Simulation summary

AuInSb in F-43m, (110) surface, 4.7 Å film by DFT-r2SCAN -> average nearest-neighbor distance 2.801 angstrom, z_max − z_min of the slab's atomic positions 2.784 angstrom, shortest interatomic distance d_min 2.790 angstrom
monoclinic Ga5Al7(1 0 0) surface in C2/m, slab thickness = 13.1 Å by DFT-r2SCAN -> average nearest-neighbor distance 2.801 angstrom, z_max − z_min of the slab's atomic positions 11.63 angstrom, shortest interatomic distance d_min 2.768 angstrom
NbMoN in P4/nmm, (100) surface, 7.7 Å film by DFT-r2SCAN -> average nearest-neighbor distance 2.096 angstrom, z_max − z_min of the slab's atomic positions 6.190 angstrom, shortest interatomic distance d_min 1.982 angstrom
trigonal KMnVF6(11-20) surface in P312, slab thickness = 8.2 Å by DFT-r2SCAN -> average nearest-neighbor distance 1.987 angstrom, z_max − z_min of the slab's atomic positions 7.420 angstrom, shortest interatomic distance d_min 1.816 angstrom
orthorhombic Sc3Ru2Co(0 1 0) surface in Cmmm, slab thickness = 6.6 Å by DFT-r2SCAN -> average nearest-neighbor distance 2.697 angstrom, z_max − z_min of the slab's atomic positions 4.440 angstrom, shortest interatomic distance d_min 2.666 angstrom
tetragonal CrN(1 1 0) surface in I4/m, slab thickness = 15.9 Å by DFT-PBEsol -> average nearest-neighbor distance 1.805 angstrom, z_max − z_min of the slab's atomic positions 14.18 angstrom, shortest interatomic distance d_min 1.776 angstrom
rhombohedral Zr4CuC2N(11-20) surface in R-3m, slab thickness = 8.2 Å by DFT-r2SCAN -> average nearest-neighbor distance 2.254 angstrom, z_max − z_min of the slab's atomic positions 6.668 angstrom, shortest interatomic distance d_min 2.125 angstrom
orthorhombic Sr3Al2SnGe(1 0 0) surface in Imm2, slab thickness = 10.8 Å by DFT-r2SCAN -> average nearest-neighbor distance 2.917 angstrom, z_max − z_min of the slab's atomic positions 9.564 angstrom, shortest interatomic distance d_min 2.439 angstrom
monoclinic Cu2HfS3(1 0 0) surface in P21/m, slab thickness = 12.1 Å by DFT-HSE06 -> average nearest-neighbor distance 2.301 angstrom, z_max − z_min of the slab's atomic positions 9.981 angstrom, shortest interatomic distance d_min 2.226 angstrom
AgAl, (100) film, about 9 Å thick ({110} on the underlying cubic axes), with Sn for the outermost Al by DFT-PBEsol -> average nearest-neighbor distance 2.771 angstrom, geometric thickness (center to center of the outermost atoms) 7.986 angstrom, nearest-neighbour distance from a substitution site to the rest of the slab 2.960 angstrom
Mn4Co3Ni in P4/mmm, (110) surface, 4.0 Å film by DFT-r2SCAN -> average nearest-neighbor distance 2.449 angstrom, z_max − z_min of the slab's atomic positions 3.325 angstrom, shortest interatomic distance d_min 2.318 angstrom
orthorhombic Y2CuO4(1 1 0) surface in Cmce, slab thickness = 4.9 Å by DFT-r2SCAN -> average nearest-neighbor distance 1.963 angstrom, z_max − z_min of the slab's atomic positions 4.033 angstrom, shortest interatomic distance d_min 1.791 angstrom
LaY2RhPd2Sn3 in Amm2, (010) surface, 12.9 Å film by DFT-r2SCAN -> average nearest-neighbor distance 2.842 angstrom, z_max − z_min of the slab's atomic positions 11.35 angstrom, shortest interatomic distance d_min 2.720 angstrom
tetragonal ordered Ge0.5Si0.5O2(0 0 1) surface in P-421m, slab thickness = 11.2 Å by DFT-r2SCAN -> average nearest-neighbor distance 1.791 angstrom, z_max − z_min of the slab's atomic positions 9.900 angstrom, shortest interatomic distance d_min 1.740 angstrom
rhombohedral LaIrNi2(11-20) surface in R3m, slab thickness = 8.4 Å by DFT-r2SCAN -> average nearest-neighbor distance 2.459 angstrom, z_max − z_min of the slab's atomic positions 6.529 angstrom, shortest interatomic distance d_min 2.379 angstrom
trigonal Sc2HfIr2(11-20) surface in P-3m1, slab thickness = 8.9 Å by DFT-r2SCAN -> average nearest-neighbor distance 2.641 angstrom, z_max − z_min of the slab's atomic positions 6.765 angstrom, shortest interatomic distance d_min 2.601 angstrom
rhombohedral PtFeO2(11-20) surface in R-3m, slab thickness = 4.2 Å by DFT-r2SCAN -> average nearest-neighbor distance 1.928 angstrom, z_max − z_min of the slab's atomic positions 2.869 angstrom, shortest interatomic distance d_min 1.882 angstrom
orthorhombic NaAgN2O4(1 0 0) surface in Fdd2, slab thickness = 9.6 Å by DFT-r2SCAN -> average nearest-neighbor distance 1.513 angstrom, z_max − z_min of the slab's atomic positions 8.140 angstrom, shortest interatomic distance d_min 1.249 angstrom
monoclinic CuBiO2(0 1 0) surface in C2/m, slab thickness = 7.2 Å by DFT-HSE06 -> average nearest-neighbor distance 1.883 angstrom, z_max − z_min of the slab's atomic positions 5.601 angstrom, shortest interatomic distance d_min 1.802 angstrom
Y3ZnGa2, (110) slab, thickness ≈ 10 Å, In substituted for the outermost Ga by DFT-PBEsol -> average nearest-neighbor distance 3.015 angstrom, geometric thickness (center to center of the outermost atoms) 7.634 angstrom, nearest-neighbour distance from a substitution site to the rest of the slab 3.065 angstrom
tetragonal Na2TlNbO4(1 0 0) surface in I-42m, slab thickness = 5.9 Å by DFT-PBEsol -> average nearest-neighbor distance 2.043 angstrom, z_max − z_min of the slab's atomic positions 4.798 angstrom, shortest interatomic distance d_min 1.815 angstrom
monoclinic HfNb2MoC4(0 1 0) surface in C2/m, slab thickness = 7.9 Å by DFT-r2SCAN -> average nearest-neighbor distance 2.115 angstrom, z_max − z_min of the slab's atomic positions 6.370 angstrom, shortest interatomic distance d_min 2.022 angstrom
tetragonal BaPtIn3(1 0 0) surface in P4/nmm, slab thickness = 9.6 Å by DFT-r2SCAN -> average nearest-neighbor distance 2.919 angstrom, z_max − z_min of the slab's atomic positions 7.865 angstrom, shortest interatomic distance d_min 2.661 angstrom
rhombohedral CBiO3 in R-3m, atomically thin sheet, N = 2 layers by HSE06+D3 -> average nearest-neighbor distance 1.530 angstrom, geometric thickness (center to center of the outermost atoms) 9.438 angstrom, average layer spacing d_avg 6.318 angstrom